DFT results

Co₃In₂Mn₃N₂ (space group #47) / PBEsol / net magnetic moment: 0.65 μB per atom
SrCu2O2 (space group I41/amd), +0.8% biaxial strain in the (001) plane / revPBE+D3(BJ) / calculated band gap: 1.82 eV [expt.: unstrained SrCu2O2 (tetragonal, I41/amd): optical gap 3.3 eV (direct, approximate)]
ZrNbCN (space group R3m) / WC (remark: doubtful: it includes the strain energy of another functional's geometry) / formation energy: -1.21 eV per atom
GaIn₂P₃ (space group #9) / r2SCAN / hole mass (harmonic mean over directions): 0.206 m_e
SSeSn₂Te₂ (space group #156) / PBEsol / calculated band gap: 0.00 eV
C₅Hf₆ (space group #12) / PBE / volume: 13.6 Å³ per atom
C15 Co₂Ti (space group #227), +3% uniaxial strain along [001], other dimensions held / PBEsol / density of states at the Fermi level: 1.518 states/eV per atom / energy relative to the unstrained cell: 9.968 meV/atom / uniaxial stress, positive in tension: 9.907 GPa
rock-salt hafnium carbide / LAK / volume: 12.7 Å³ per atom
HgPbSe₂ (space group #8) / r2SCAN+rVV10 / formation energy: -0.31 eV per atom
Ge₂O₈SiSn (space group #2), +1% biaxial strain in the (001) plane, other dimensions held / PBEsol / mean electron effective mass: 0.20 electron masses
CsCl-type rubidium chloride, +0.5% biaxial strain in the (110) plane / PBE / mean electronic relative permittivity: 2.689 [expt.: unstrained RbCl (Fm-3m): electronic permittivity 2.19]
MoNb (space group #65), +1.8% shear strain between [010] and [001] / PBEsol / density of states within about 0.2 eV of the Fermi level: 0.601 states/eV per atom / mean Fermi velocity: 7.806 10⁵ m/s / energy relative to the unstrained cell: 2.102 meV/atom / shear stress: 2.289 GPa
1T-ferrous chloride, -1% biaxial strain in the (0001) plane / rev-vdW-DF2 / strain normal to the (0001) plane: 0.709 %
O₄SiSn (space group #31), on the lattice of GeSiO4 / PBE / mean distance to the nearest neighbour: 1.812 Å / mean distance from the Sn site to its 6 nearest neighbours: 1.972 Å
AgCs₂I₆Y (space group #123) / PET-OMAD-S (machine-learned potential) / volume: 43.1 Å³ per atom
Ge₅Si₃Sn₂ (space group #8) / PET-OMAD-S (machine-learned potential) / volume: 23.9 Å³ per atom
CuMnV2Te7 (space group C2) / PBEsol / net magnetic moment: 0.40 μB per atom
hafnium silicate (space group #187), +1% biaxial strain in the (10-10) plane / SevenNet-0 (machine-learned potential) / energy relative to the unstrained cell: 1.659 meV/atom / mean in-plane stress, positive in tension: 1.148 GPa
Br₄Cs₆O (space group #167), -1.6% biaxial strain in the (0001) plane / HSE06+D3(BJ) / calculated smallest direct gap: 2.951 eV
AlGa₂N₃ (space group #12) / r2SCAN / mean electron effective mass: 0.25 electron masses
CdO₆Sc₂Sn (space group #187) / PBEsol / formation energy: -2.29 eV per atom
Al₂InO₆Sc (space group #44) / PBEsol / formation energy: -2.82 eV per atom
Ce3ZrO8 (space group C2/m) / r2SCAN (remark: doubtful) / hole mass (harmonic mean over directions): 1.793 m_e
C₃GeSi₃Sn (space group #160) / TPSS / density of states within about 0.2 eV of the Fermi level: 0.136 states/eV per atom